r²SCAN+rVV10 gives the (0001) surface of SrAg2Te2 in P-3m1 (ending in Ag over Te, from the bulk band edges) an electron affinity χ of 3.59 eV.

r²SCAN+U gives the (10-12) facet of 6H hexagonal perovskite MoCr2Ba3O9 (terminated by half a plane of Ba over BaO2, from the bulk band edges) an electron affinity χ of 1.83 eV.

HSE06 gives the (1 0 1) facet of barium selenide (BaSe3) in P-421m, tetragonal (terminated by Se over Ba, Se and Se, from the bulk band edges) an electron affinity χ of 3.27 eV.

HSE06 predicts that the (1 0 0) facet of terbium rhodium oxide (TbRhO3) in Pnma, orthorhombic (terminated by 2 O over Tb, from the bulk band edges) (remark: 4f levels left out) has an electron affinity χ of 3.07 eV.

HSE06 predicts that the (010) surface of MgTa2S4 in Imm2 (ending in Mg over 2 S, from the bulk band edges) has an electron affinity χ of 3.32 eV.

HSE06 gives the (2 0 -1) facet of ordered SiSe1.5S0.5 in Cm, monoclinic (terminated by Se over S, from the bulk band edges) an electron affinity χ of 3.44 eV.

HSE06 gives the (1 0 0) facet of ordered InAs0.25P0.75 in P-43m, cubic (terminated by half a plane of AsP over 2 In, from the bulk band edges) an electron affinity χ of 4.36 eV.

r²SCAN+rVV10 predicts that the (1 1 0) facet of NaEu(C2O4)(SO3)·3H2O in P-1, triclinic (terminated by O (out of OH2) over H, OS, O, 2 H (out of OH2) and H, from the bulk band edges) has an electron affinity χ of 5.97 eV.

HSE06 predicts that the (01-120) facet of Ga4ZnAs4S in R3m, rhombohedral (terminated by Ga4ZnAs4S over Ga4ZnAs4S, from the bulk band edges) has an electron affinity χ of 3.94 eV.

r²SCAN gives the (100) surface of CaCuO2 in P4/mmm (ending in CaO over CuO, from the bulk band edges) an electron affinity χ of 3.15 eV.

HSE06 gives the (010) surface of BaMn2O3 in Immm (ending in BaMn2O3 over BaMn2O3, from the bulk band edges) an electron affinity χ of 1.40 eV.

r²SCAN+U+rVV10 gives the (2 0 -1) facet of monoclinic CoC2O4·2H2O (terminated by CoC2O4 over 2 H, from the bulk band edges) an electron affinity χ of 2.94 eV.

HSE06 gives the (1 0 3) facet of BiOSe in I4/mmm, tetragonal (terminated by OSe over 2 Bi, from the bulk band edges) an electron affinity χ of 4.20 eV.

r²SCAN predicts that the (1 0 0) facet of magnesium niobium fluoride (MgNbF6) in C2/m, monoclinic (terminated by half a plane of F over 2 F and MgNb, from the bulk band edges) has an electron affinity χ of 4.53 eV.

r²SCAN predicts that the (10-10) facet of ordered Ge0.25Si0.75O2 in P3221, trigonal (terminated by half a plane of Si over 2 O, from the bulk band edges) has an electron affinity χ of 2.54 eV.

HSE06 gives the (2 1 0) facet of ordered Mg0.75Hg0.25Te in P-43m, cubic (terminated by Hg (out of MgHg) over half a plane of Te, half a plane of Mg and 2 Te, from the bulk band edges) an electron affinity χ of 3.89 eV.

r²SCAN predicts that the (10-10) surface of β-MoSi2 in P6222 (ending in half a plane of Si over Si, from the bulk band edges) has an electron affinity χ of 4.18 eV.

HSE06 predicts that the (10-10) facet of hexagonal delafossite ScCuO2 (terminated by CuO2 over 2 Sc, from the bulk band edges) has an electron affinity χ of 2.07 eV.

HSE06 gives the (1 3 0) facet of RbOH in Cmc21, orthorhombic (terminated by RbH over O, from the bulk band edges) an electron affinity χ of -1.01 eV.

r²SCAN predicts that the (1 0 0) facet of LaSb3O9 in Cmcm, orthorhombic (terminated by 2 O over LaSb3O5, from the bulk band edges) has an electron affinity χ of 5.30 eV.

HSE06 predicts that the (1 0 1) facet of Ni2WC8N8 in I4/mcm, tetragonal (terminated by C over C (out of CN), N (out of CN) and N, from the bulk band edges) has an electron affinity χ of 2.63 eV.

r²SCAN gives the (1 0 0) facet of strontium scandium aluminum oxide (Sr6Sc2Al4O15) in C2, monoclinic (terminated by O over O and Al, from the bulk band edges) an electron affinity χ of 1.92 eV.

HSE06 predicts that the (001) surface of BaCaGeS4 in P21/m (ending in Ba over S, from the bulk band edges) has an electron affinity χ of 0.48 eV.

r²SCAN gives the (0 0 1) facet of ScNiON in P4/mmm, tetragonal (terminated by ScN over NiO, from the bulk band edges) an electron affinity χ of 2.86 eV.